DFT results

At the HSE06-D3(BJ)//r2SCAN+rVV10 level, the etch step (*O)3SiF + HF(g) + H2O(g) → (*O)2SiF2 + *OH + H2O(g) (HF breaking the Si-O back bond, with H2O as the proton's relay) on amorphous SiO2 with a surface concentration of 1.4 free –OH sites/nm² (fourfold-coordinated Si, initially 1.58 Å from F and 1.63/1.63/1.65 Å from its O neighbors, 1.65 Å bond dissociates, 1.45 nm² simulation cell) (remark: one patch of a glass that a learned potential made; one site of one small amorphous model; other bonds change too; the surface is metastable, as it has a lower form) shows a calculated gap of the thin slab with its surface states (after the step, with any gaseous product gone) of 6.97 eV, a highest occupied level of the slab (after the step, with any gaseous product gone, relative to vacuum) of -8.78 eV and a lowest unoccupied level of the slab (after the step, with any gaseous product gone, relative to vacuum) of -1.81 eV.
According to PBE0-D3(BJ)//ωB97X-D3(BJ), the protonolysis reaction Ga(C2H5)(NH2)2(g) + NH3(g) → Ga(NH2)3(g) + C2H6(g) has a reaction enthalpy at 298 K of -42.3 kJ/mol.
According to DFT-r2SCAN, a Zn_{Cu}-H_{i} pair in cuprite (Cu2O) (global-minimum configuration found for each charge state) (remark: one charge would lose its carrier to a band; not checked against measurements) has a transition level above valence band (0/-1) of 0.83 eV, a pressure coefficient of the transition level's height above the valence band (0/-1) of -67 meV/GPa and a pressure coefficient of the transition level's depth below the conduction band (0/-1) of 85 meV/GPa.
According to DD-r2SCAN, Ag_{Ga} in zincblende GaP [F-43m] (μ_tot(q = 0) = 2 μB, μ_tot(q = -1) = 1 μB) (remark: the spin is unsure; such barriers missed their lab check, and real ones can be far lower) has a Marcus capture barrier (hole capture at charge -1) of 0.34 eV.
At the DD-PBE0 on HSE06 geometries level, Mn_{Hf} in HfSiO4 [I41/amd] (charge -2, spin 5/2, about D2d symmetry, nucleus: O with 1 Si at 1.60 Å, 1 Hf at 2.15 Å and 1 Mn at 2.17 Å, 2.17 Å from the atom with the most spin, mean of 4 alike) shows an isotropic ¹⁷O hyperfine coupling a of -8.36 MHz, an axial ¹⁷O hyperfine coupling b (A∥ = a + 2b) of -1.11 MHz, a quadrupole coupling eQVzz/h of ¹⁷O of -2.72 MHz and a net spin on the atom (in its Voronoi cell) of 0.038 electrons.
According to optB88-vdW//rev-vdW-DF2, the reaction Si2Cl6* → SiCl2SiCl3* + Cl* on Co/Si-terminated CoSi(100) precovered with 1.9 (Cp) per nm² (1.56 nm² cell) (remark: the same calculation in rev-vdW-DF2 missed its lab check on clean surfaces' barriers) has an activation barrier from the adsorbed reactant of 0.07 eV and an energy of the transition state relative to the gas-phase reactant of -1.99 eV.
According to HSE06 on r2SCAN geometries, a Ga atom (bonded to 5 O; 3.55 Å from the defect) at interstitial H (charge +1; as a hydroxyl; nearest metals Ga at 2.4 Å, Zn at 2.5 Å, Ga at 3.2 Å, Ga at 3.3 Å and In at 3.4 Å) in non-crystalline InGaZnO4 formed by cooling at 270 kelvin per picosecond (remark: such values missed their lab check; a learned potential made the glass) has a quadrupole coupling C_Q of ⁷¹Ga of 11.8 MHz.
According to r2SCAN + Kubo-Greenwood on PBEsol geometries, randomly placed F atoms on C sites in WC [P-6m2] (2.9 defects per 100 lattice sites, i.e. 6% of the C sublattice, static lattice, directionally averaged) (remark: over 15% unsure, as the sampled cells differ; the extrapolation to zero broadening is over 20% unsure) has a residual resistivity of 41.9 μΩ cm and a residual resistivity per defect concentration of 14 μΩ cm per % of sites.
At the RPBE on rescaled r2SCAN geometries level, a free-standing 1.94 nm thick (100) film of IrSi [Pnma] (21 atomic planes, Si termination top and bottom, bulk-truncated d12(Si–Ir) = 1.00 Å, 300 K, I ∥ [001]) (remark: not checked against measurements) shows a ballistic conductance per width (Fermi level shifted by -0.2 eV) of 10.6 G₀/nm, a ballistic conductance per width (Fermi level shifted by -0.1 eV) of 9.83 G₀/nm, a ballistic conductance per width (Fermi level shifted by +0.1 eV) of 9.71 G₀/nm and a ballistic conductance per width (Fermi level shifted by +0.2 eV) of 9.94 G₀/nm.
At the r2SCAN+rVV10 level, zinc blende ZnO with Li on 8.33% of the cation sites and Al on 8.33% of the cation sites (stress-free, one quasi-random Zn40Li4Al4O48 cell) shows an effective coordination number of Zn of 3.9, a mean bond length of Zn of 1.962 Å, an effective coordination number of Al of 4.0, a mean bond length of Al of 1.782 Å, an effective coordination number of Li of 3.9 and a mean bond length of Li of 1.946 Å.
At the DFT-r2SCAN level, a N_{O}-S_{O} pair in wurtzite ZnO (charge +2, C1 symmetry, local vibrational mode: the 4th highest of 4, an asymmetric Zn-S-Zn stretch, in a phonon gap) (remark: its lab check passed, but had no case like this) shows an isotope shift of the harmonic wavenumber (¹⁵N in place of ¹⁴N at the defect's N) of -0.4 cm-1 and an isotope shift of the harmonic wavenumber (³⁴S in place of ³²S at the defect's S) of -2.8 cm-1.
At the RPBE//rev-vdW-DF2 level, CH3CH(CH3)OH* dissociation to CH3C(CH3)OH* and H* on the PhEt-covered Mo(110) surface (1.7 PhEt/nm²) (1.75 nm² cell, PhEt: ethylbenzene) (remark: the search may have missed a lower arrangement of the layer; any barrier to entering the layer is left out) shows an energy of the transition state relative to the gas-phase reactant of 1.55 eV.